Calculated properties

Compound & Space group & System & Theory & Remark & Substitution energy E_sub [eV] \\
\hline
Ga6Ag & P4/mmm & Sn dopant on a Ga site (SnGa) (12-fold site), 1 of 24 replaced & vdW-DF3-opt2 & doubtful: it includes the strain energy of another functional's geometry & 0.20 \\
ZrAu & P4/nmm & Ag substituting for Au, 1 in 16 & r2SCAN+SOC & doubtful: it includes the strain energy of another functional's geometry & 0.92 \\
Cr3Si-type PtV3 & - & Sb dopant on a Pt site (Sb_Pt), 1 of 8 replaced & r2SCAN+SOC & doubtful: it includes the strain energy of another functional's geometry & 1.08 \\
chalcopyrite SnZnAs2 & - & S dopant on an As site (SAs), 1 of 16 replaced & HSE06 & doubtful: it includes the strain energy of another functional's geometry & 0.48 \\